First-principles data

Compound; Space group; Method; net spin moment [μ_B/atom]
ordered Sn₀.₅Ge₀.₅ClF; Pc; r2SCAN+rVV10; 0.00
La₂GeI₂; P3̄m1; r2SCAN+D4; 0.00